DFT (r2SCAN) gives 3R-CuRhO₂ a density ρ of 7.04 g/cm^3, an energy relative to the most stable decomposition products of -39 meV per atom and a cohesive energy of the solid of 4.56 eV atom⁻¹.
In experiments on Cu1 S1 (P63/mmc), the cohesive energy is 670.2 kJ/mol (298 K). In experiments on Cu1 S1 (covellite, P63/mmc), the density is 4.6 g/cm³. DFT (PBE) gives Cu1 S1 (P4/nmm) a density ρ of 4.22 g/cm^3, an energy relative to the most stable decomposition products of 149 meV per atom, a cohesive energy of the solid of 3.34 eV atom⁻¹ and a density of states at the Fermi level of 1.10 per eV per atom.
DFT (r2SCAN) predicts that H2 Mn1 Na2 O1 (Cc) has a density ρ of 2.38 g/cm^3 and a cohesive energy of the solid of 2.97 eV atom⁻¹.
DFT (r2SCAN) predicts that As1 Ir2 Sb1 Te2 (P2₁) has a density ρ of 10.93 g/cm^3.
DFT (PBE) gives B1 C3 Sc1 (Pbam) a density ρ of 3.43 g/cm^3, an energy relative to the most stable decomposition products of 68 meV per atom, a cohesive energy of the solid of 7.09 eV atom⁻¹ and a density of states at the Fermi level of 0.15 per eV per atom.
Experimentally, H3 P1 (phase not stated) has a density of 0.896 g/cm³ (138 K, X-ray density, X-ray diffraction). r²SCAN+D4 gives H3 P1 (Pnma) a density ρ of 1.03 g/cm^3 and an energy relative to the most stable decomposition products of -20 meV per atom.
DFT (PBEsol) predicts that CoNi14In7 (Amm2) has a density ρ of 9.33 g/cm^3 and a density of states at the Fermi level of 0.79 per eV per atom.
DFT (r2SCAN) gives Cs3 Rb1 Si4 (Cc) a density ρ of 3.21 g/cm^3, an energy relative to the most stable decomposition products of 11 meV per atom and a cohesive energy of the solid of 2.83 eV atom⁻¹.
DFT (r2SCAN) predicts that Y3SiBi2 (Cmcm) has a density ρ of 6.95 g/cm^3, an energy relative to the most stable decomposition products of 113 meV per atom, a cohesive energy of the solid of 4.54 eV atom⁻¹ and a density of states at the Fermi level of 0.29 per eV per atom.
DFT (r2SCAN) gives Fe1 P4 Si4 (P1) a density ρ of 3.39 g/cm^3, an energy relative to the most stable decomposition products of -24 meV per atom and a cohesive energy of the solid of 4.36 eV atom⁻¹.
Measurements on AlO(OH) (Pmn21) find a density of 3.533 g/cm³ (δ). r²SCAN+D4 predicts that δ-AlO(OH) (Pmn2₁) has a density ρ of 3.56 g/cm^3 and an energy relative to the most stable decomposition products of 24 meV per atom.
Experiment gives Ag1 I1 (phase not stated) a cohesive energy of 108.3 kcal/mol (experimental atomization energy per formula unit). Experiment gives Ag1 I1 (β) a density of 5.67 g/cm³ (β form or βγ mixture at ordinary temperature). DFT (r2SCAN) predicts that Ag1 I1 (Pmmn) has a density ρ of 5.65 g/cm^3, an energy relative to the most stable decomposition products of 26 meV per atom and a cohesive energy of the solid of 2.35 eV atom⁻¹.